DFT results

Sc4PdGa12 (Im-3m)
functional: r2SCAN meta-GGA
calculated electronic band gap: 0.00 eV

Tl3BrF2 (P2_1/m)
functional: r²SCAN+rVV10
formation energy per atom: -1.55 eV/atom

Ba3AsOCl (P2_1/m)
functional: r²SCAN+rVV10
electron effective mass m*: 0.70 mₑ

Ba3Pt3Zn8 (Immm)
functional: r2SCAN meta-GGA
Fermi-level density of states g(E_F) in the presence of SOC: 0.50 per eV per atom

Cu3Ga (P63/mmc)
functional: r2SCAN meta-GGA
remark: metallic, and in good metals electrons carry most of the heat
Wiedemann–Franz electronic thermal conductivity at 300 K: 150 W/(m·K)
bulk/shear modulus ratio: 2.90
P-wave velocity V_P: 4.95 km/s
transverse elastic wave velocity v_t: 2.41 km/s
average elastic wave velocity v_m: 2.70 km/s
T_Debye: 350 K
lower limit of lattice thermal conductivity: 1.0 W/(m·K)

Ag2ZnSiS4 (Pmn2_1)
functional: r²SCAN shifted to the HSE06 gap
RI at 589 nm (along a): 2.43
real part of the refractive index for E ∥ b at 589 nm: 2.51
refractive index n in the crystallographic c direction at λ = 589 nm: 2.52

Ti2TcGa (P4/mmm)
functional: r2SCAN meta-GGA
optical absorption per unit volume of a small spherical particle in water between 400 and 700 nm: 7.4 μm²/μm³
optical absorption per unit volume of a small spherical particle in water between 700 and 1350 nm: 3.3 μm²/μm³

C3H6N10O2 (Pc)
functional: r²SCAN+rVV10
formation energy per atom: -0.02 eV/atom